First-principles data

the reaction Mo((CH3)3CN)2(N(CH3)2)2(g) + 2 SiHCl3(g) + 3 H2(g) → MoSi2(s) + 2 CH3C(CH2)CH3(g) + 2 CH3NCH2(g) + 6 HCl(g) + 2 NH3(g) was studied in ωB97M-V with measured sublimation enthalpies and rev-vdW-DF2's formation energy of the solid (remark: this method missed its lab check), where its reaction enthalpy ΔH at T = 298 K equals 3.66 eV.

the reaction Mo(acac)3(g) + 9/2 O2(g) → Mo(s) + 15 CO(g) + 21/2 H2(g) (acac: acetylacetonate) was studied in ωB97M(2) with measured sublimation enthalpies (remark: the same calculation in ωB97M-V missed its lab check), where its reaction enthalpy ΔH at T = 298 K equals -4.17 eV.